rhombohedral Ga7AlAsSb7 (space group R3m), neutral antisite antimony on the gallium sublattice (site 6 of 7), supercell size: 48 atoms, reference: pure elements; LDA (remark: doubtful: it includes the strain energy of another functional's geometry); E_f: 1.80 eV
trigonal Hf3PdNiAuAl3 (space group P3), neutral hydrogen interstitial defect, supercell size: 27 atoms, reference: pure elements; r2SCAN; E_f: 0.10 eV
trigonal barium niobium titanium oxide Ba3NbTi2O9 (space group P-3m1), neutral vacant titanium site, supercell size: 30 atoms, reference: pure elements; PBEsol; E_f: 10.24 eV
rhombohedral Zr-Ru-In compound Zr6RuIn (space group R-3), neutral vacant indium site, supercell size: 32 atoms, reference: pure elements; r²SCAN+D3(BJ) (remark: doubtful: it includes the strain energy of another functional's geometry); E_f: 3.90 eV
monoclinic Zr-Co-Zn compound Zr3Co8Zn (space group Cm), neutral antisite cobalt on the zirconium sublattice (next to 12 Co and 4 Zr), supercell size: 36 atoms, reference: pure elements; PBEsol (remark: doubtful: it relaxed to a cell whose proportions differ from the given one's by over 8%); E_f: 1.45 eV
triclinic In6P3As2Sb (space group P1), neutral antisite antimony on the phosphorus sublattice (site 3 of 3), supercell size: 36 atoms, reference: pure elements; PBEsol; E_f: 0.32 eV
trigonal Mg-In compound Mg7In2 (space group P-31m), neutral hydrogen interstitial defect, indium-rich, 27 atoms/cell; PBEsol; E_f: -0.04 eV
trigonal Mo3VS5Se3 (space group P3m1), neutral vacant molybdenum site (site 3 of 3), supercell size: 36 atoms, reference: pure elements; r2SCAN (remark: doubtful: it includes the strain energy of another functional's geometry); E_f: 5.95 eV
tetragonal palladium germanide Pd2Ge (space group I4/mmm), neutral vacant palladium site, palladium-rich, 24 atoms/cell; r2SCAN; E_f: 1.50 eV
W3Ru3Pt2 (space group Pmmm), neutral Pt vacancy, 32-atom cell, from the pure elements; PBEsol; E_f: 4.11 eV
cubic Mg-Ru-Ni-Ga compound MgRuNiGa (space group F-43m), neutral antisite magnesium on the gallium sublattice, supercell size: 32 atoms, reference: pure elements; OFR2 (remark: doubtful: it includes the strain energy of another functional's geometry); E_f: 1.06 eV
RbCrSnSe4 (space group Pm), neutral Se vacancy (site 2 of 4), 28-atom cell, from the pure elements; r2SCAN (remark: doubtful: the cells may differ in a second way, such as a distortion that only some of them made, so their differences needn't come from the stated change); E_f: 1.83 eV
hexagonal La-Fe compound LaFe (space group P6_3/mmc), neutral vacant iron site (site 1 of 2), iron-rich, 32 atoms/cell; PBEsol; E_f: 1.17 eV
rhombohedral CdHgSTe (space group R3m), neutral antisite cadmium on the mercury sublattice (next to 3 S and 1 Te), supercell size: 32 atoms, reference: pure elements; PBEsol; E_f: -0.73 eV
trigonal hafnium zirconium titanium nitride HfZr2TiN4 (space group P3m1), neutral vacant nitrogen site (next to 3 Hf and 3 Zr), supercell size: 32 atoms, reference: pure elements; PBEsol; E_f: 3.62 eV
Pt5NiAl9 (space group P3m1), neutral Al vacancy (site 8 of 9), 45-atom cell, from the pure elements; HSE06 (remark: doubtful: it includes the strain energy of another functional's geometry); E_f: 3.16 eV
YCd2BiO6 (space group R3), neutral Cd vacancy (site 2 of 2), 30-atom cell, from the pure elements; MACE-MPA-0 (machine-learned potential); E_f: 4.68 eV
rhombohedral Ca-La compound Ca3La2 (space group R-3m), neutral hydrogen interstitial defect, calcium-rich, 35 atoms/cell; HSE06 (remark: doubtful: it includes the strain energy of another functional's geometry); E_f: -0.70 eV
rhombohedral Ba-Sr-Ir compound Ba8Sr6Ir (space group R-3), neutral carbon interstitial defect, supercell size: 30 atoms, reference: pure elements; PBEsol; E_f: 1.21 eV
trigonal cesium silver zirconium fluoride CsAgZrF6 (space group P312), neutral argon interstitial defect, supercell size: 27 atoms, reference: pure elements; SevenNet-l3i5+D3(BJ) (machine-learned potential); E_f: -0.20 eV
trigonal Sc-Hf-Zn compound ScHf3Zn8 (space group P3m1), neutral carbon interstitial defect, supercell size: 36 atoms, reference: pure elements; HSE06 (remark: doubtful: it includes the strain energy of another functional's geometry); E_f: 1.09 eV
rhombohedral In2Al3PAs4 (space group R3m), neutral vacant aluminum site (next to 3 As and 1 P), supercell size: 40 atoms, reference: pure elements; r²SCAN+D3(BJ); E_f: 4.32 eV
rhombohedral lanthanum cobalt silicide La2CoSi (space group R3m), neutral interstitial silicon, supercell size: 28 atoms, reference: pure elements; r²SCAN+SOC (remark: doubtful: it includes the strain energy of another functional's geometry); E_f: -0.92 eV
tetragonal Mg-Rh-Ni compound MgRh2Ni (space group I-4m2), neutral nitrogen interstitial defect, supercell size: 32 atoms, reference: pure elements; r2SCAN; E_f: 0.41 eV
tetragonal Ti-Mo-Bi compound Ti2MoBi (space group P4/mmm), neutral vacant bismuth site, supercell size: 32 atoms, reference: pure elements; PBEsol; E_f: 1.19 eV
WMo8 (space group I4/mmm), neutral W-on-Mo antisite (next to 6 Mo and 2 W), 27-atom cell, W-rich; PBEsol; E_f: 0.00 eV
monoclinic strontium copper manganese selenide SrCuMnSe3 (space group P2_1/m), neutral antisite manganese on the copper sublattice, supercell size: 24 atoms, reference: pure elements; PET-OMat-S (machine-learned potential); E_f: -0.22 eV
cubic Ir-Pd compound IrPd7 (space group Fm-3m), neutral antisite iridium on the palladium sublattice (next to 12 Pd), iridium-rich, 32 atoms/cell; MACE-MPA-0 (machine-learned potential); E_f: 0.67 eV
rhombohedral barium copper arsenide BaCu4As2 (space group R-3m), neutral vacant copper site (13-fold site), supercell size: 28 atoms, reference: pure elements; PBEsol; E_f: 0.24 eV
monoclinic La-Ni-Ga compound La2Ni3Ga2 (space group P2_1/m), neutral antisite nickel on the gallium sublattice, supercell size: 28 atoms, reference: pure elements; r²SCAN+rVV10; E_f: 1.00 eV
tetragonal Ba-Ga compound Ba3Ga2 (space group P4/mbm), neutral interstitial gallium, barium-rich, 30 atoms/cell; LDA (remark: doubtful: it includes the strain energy of another functional's geometry); E_f: 0.17 eV
rhombohedral Al4N2PAs (space group R3m), neutral antisite arsenic on the aluminum sublattice (site 4 of 4), supercell size: 32 atoms, reference: pure elements; PBEsol; E_f: 3.09 eV